Computed values

When marcasite-type RuN$_2$ (001) is calculated with DFT (r2SCAN), the γ$_{surf}$ is 1.5 J/m^2.
When the (112) surface of La6Cu5Sb8 (I-4) is calculated with DFT (PBEsol), the γ$_{surf}$ is 1.0 J/m^2.
We ran hybrid DFT (HSE06) on Al$_7$BN$_8$ (Cm, No. 8) and found that its computed electronic band gap is 5.1 eV.
We ran DFT (r2SCAN) on Li$_3$Sr$_2$CuSi$_2$O$_8$ (P2$_1$2$_1$2, No. 18) and found that its net magnetization is 0.0 μB per atom.
We ran r2SCAN+rVV10 on the (103) surface of stannite Cu2CdSiTe4 (I-42m) and found that its γ$_{surf}$ is 0.5 J/m^2.
We ran DFT (r2SCAN) on CsSc9Ir8Pt4Al5Te2 (Pmmm) and found that its density is 9.87 g/cm³, its signed distance to the hull of all other phases (positive above) is 62 meV per atom, its cohesive energy (E$_{coh}$) is 5.94 eV/atom and its total density of states (TDOS) at E$_F$ is 0.29 per eV per atom.
We ran DFT (r2SCAN) on Ni8Ag5ZnIn16 (P3m1) and found that its density is 8.67 g/cm³, its signed distance to the hull of all other phases (positive above) is 23 meV per atom, its cohesive energy (E$_{coh}$) is 3.20 eV/atom and its total density of states (TDOS) at E$_F$ is 0.28 per eV per atom.
We ran band alignment in G0W0 (on r2SCAN's bands) on CsMgScSe$_2$S (001) (P2$_1$/m, No. 11) (remark: about 1.6 eV more on a face of like energy) and found that its G0W0 ionization potential of the most stable surface is 3.85 eV and its G0W0 electron affinity is 0.22 eV.
We ran DFT (r2SCAN) on AlW(PO$_4$)$_3$ (01$\bar{1}$2) (R$\bar{3}$, No. 148) and found that its γ$_{surf}$ is 0.8 J/m^2.
When Ta4S9 (Pmma) is calculated with r2SCAN+rVV10, the density is 6.49 g/cm³, the signed distance to the hull of all other phases (positive above) is 28 meV per atom, the cohesive energy (E$_{coh}$) is 5.80 eV/atom and the total density of states (TDOS) at E$_F$ is 0.28 per eV per atom.
When BaAlON (010) (Cmce, No. 64) is calculated with band alignment in G0W0 (on r2SCAN's bands), the G0W0 ionization potential of the most stable surface is 2.54 eV and the G0W0 electron affinity is -1.06 eV.
When NaCo2O4 (R-3m) is calculated with DFT (r2SCAN), the incompressibility is 105 GPa.
When intermetallic Hf$_3$NiPt$_2$ (113) (Cmcm, No. 63) (no spin) is calculated with DFT (r2SCAN), the γ$_{surf}$ is 1.8 J/m^2.
We ran DFT (r2SCAN) on Nb24O25 (Pm-3m) and found that its net magnetization is 0.0 μB per atom.
We ran r2SCAN+rVV10 on Sn$_4$O$_5$F$_6$ (C2/m, No. 12) and found that its incompressibility is 64 GPa.
When the manganese boride Mn$_{23}$B$_6$ (Fm$\bar{3}$m, No. 225) is calculated with DFT (r2SCAN), the atomic volume is 11 Å³/atom.
We ran r2SCAN+U on the nickel platinum iridium oxide Ni$_2$PtIrO$_8$ (Cmmm, No. 65) and found that its enthalpy of formation is -0.9 eV/atom.
We ran the study of a defect in HSE06 (on r2SCAN's structures) on F on O's site in HoMo2SbO9 (C2/c) (remark: 4f levels left out) and found that its defect acceptor ionization energy E$_A$ − E$_V$ calculated with HSE06 is 3.93 eV, its distance of the deepest charge transition level from the closer band edge, calculated with HSE06 is 1.64 eV and its dopant donor level below the CBM (HSE06) is 1.64 eV.
When scandium-site zinc in Ca$_2$ScSbN$_4$ (P2/c, No. 13) is calculated with the study of a defect (r2SCAN+rVV10, against HSE06's band edges), the defect formation enthalpy at mid-gap E$_F$ under the growth conditions most favourable to the defect is 0.94 eV.
When Ti2PdSn (I4/mmm) is calculated with DFT (r2SCAN), the enthalpy of formation is -0.5 eV/atom.
When Tl2ZnSnS4 (I-42m) is calculated with G0W0 with spin-orbit coupling, the computed electronic band gap is 1.6 eV.
We ran DFT (r2SCAN) on intermetallic IrPd$_{12}$Pt$_{12}$Cu$_7$ (111) (P4/mmm, No. 123) and found that its ΔE$_{ads}$(H$_2$O) at the r²SCAN level is -0.76 eV, its ΔE$_{ads}$(NH$_3$) at the r²SCAN level is -1.57 eV and its r2SCAN adsorption energy difference (H$_2$O minus NH$_3$) is 0.81 eV.
When Al$_2$SiTe (211) (I$\bar{4}$2d, No. 122) is calculated with r2SCAN+rVV10, the γ$_{surf}$ is 0.9 J/m^2.
We ran r2SCAN+rVV10 on Ca2MgCl6 (C2/m) and found that its net magnetization is 0.0 μB per atom.